Calculated properties

barylite-1O (BaBe₂Si₂O₇) by an optimally tuned hybrid (PBE-based, with a spin-orbit correction) => calculated energy difference ΔE_g between the smallest direct and fundamental band gaps using the optimally tuned (OT) hybrid 0.35 eV
Cu₂MgSnTe₄ (copper magnesium tin telluride) (I4̄2m, No. 121) by an optimally tuned hybrid (PBE-based, with a spin-orbit correction) => calculated energy difference ΔE_g between the smallest direct and fundamental band gaps using the optimally tuned (OT) hybrid 0.00 eV
discandium trisulfide (Fddd, No. 70) by an optimally tuned hybrid (PBE-based) => calculated energy difference ΔE_g between the smallest direct and fundamental band gaps using the optimally tuned (OT) hybrid 0.03 eV, tuned short-range exact-exchange mixing parameter 30.0 %, ⟨r²⟩ − ⟨r⟩² of the Wannier function used for tuning 2.22 Å²
ScMoO₄ (scandium molybdenum oxide) (C2/m, No. 12) by an optimally tuned hybrid (PBE-based, with a spin-orbit correction) => calculated energy difference ΔE_g between the smallest direct and fundamental band gaps using the optimally tuned (OT) hybrid 0.15 eV
wurtzite-derived cadmium germanium nitride by an optimally tuned hybrid (PBE-based, with a spin-orbit correction) => calculated energy difference ΔE_g between the smallest direct and fundamental band gaps using the optimally tuned (OT) hybrid 0.00 eV
CuCd₃AlTe₅ (copper cadmium aluminum telluride) (C222₁, No. 20) by an optimally tuned hybrid (PBE-based, with a spin-orbit correction) => calculated energy difference ΔE_g between the smallest direct and fundamental band gaps using the optimally tuned (OT) hybrid 0.00 eV
Ba₂Bi₂O₅ (barium bismuth oxide) (P2₁/c, No. 14) by an optimally tuned hybrid (PBE-based, with a spin-orbit correction) => calculated energy difference ΔE_g between the smallest direct and fundamental band gaps using the optimally tuned (OT) hybrid 0.05 eV
ZnBeGe₂N₄ (Pc, No. 7) by an optimally tuned hybrid (PBE-based, with a spin-orbit correction) => calculated energy difference ΔE_g between the smallest direct and fundamental band gaps using the optimally tuned (OT) hybrid 0.00 eV
BeGeN₂ (Pna2₁, No. 33) by an optimally tuned hybrid (PBE-based, with a spin-orbit correction) => calculated energy difference ΔE_g between the smallest direct and fundamental band gaps using the optimally tuned (OT) hybrid 0.00 eV
YInSe₂ (yttrium indium selenide) (R3̄m, No. 166) by an optimally tuned hybrid (PBE-based, with a spin-orbit correction) => calculated energy difference ΔE_g between the smallest direct and fundamental band gaps using the optimally tuned (OT) hybrid 0.87 eV
calcite-type InBO3 (R-3c) by an optimally tuned hybrid (PBE-based, with a spin-orbit correction) => calculated energy difference ΔE_g between the smallest direct and fundamental band gaps using the optimally tuned (OT) hybrid 0.49 eV
V2O5 (Pnma) by an optimally tuned hybrid (PBE-based) => calculated energy difference ΔE_g between the smallest direct and fundamental band gaps using the optimally tuned (OT) hybrid 0.16 eV, tuned short-range exact-exchange mixing parameter 19.3 %, ⟨r²⟩ − ⟨r⟩² of the Wannier function used for tuning 1.07 Å²
ZrCuSiAs-type LaZnAsO (P4/nmm, No. 129) by an optimally tuned hybrid (PBE-based, with a spin-orbit correction) => calculated energy difference ΔE_g between the smallest direct and fundamental band gaps using the optimally tuned (OT) hybrid 0.00 eV
C₂H₂N₆ (P2₁/c, No. 14) by an optimally tuned hybrid (PBE-based) => calculated energy difference ΔE_g between the smallest direct and fundamental band gaps using the optimally tuned (OT) hybrid 0.11 eV, tuned short-range exact-exchange mixing parameter 40.6 %, ⟨r²⟩ − ⟨r⟩² of the Wannier function used for tuning 3.37 Å²
smithsonite (zinc(II) carbonate) (R3̄c, No. 167) by an optimally tuned hybrid (PBE-based, with a spin-orbit correction) => calculated energy difference ΔE_g between the smallest direct and fundamental band gaps using the optimally tuned (OT) hybrid 1.01 eV
scheelite-type scandium orthovanadate (I4₁/a, No. 88) by an optimally tuned hybrid (PBE-based) => calculated energy difference ΔE_g between the smallest direct and fundamental band gaps using the optimally tuned (OT) hybrid 0.00 eV, tuned short-range exact-exchange mixing parameter 19.5 %, ⟨r²⟩ − ⟨r⟩² of the Wannier function used for tuning 1.09 Å²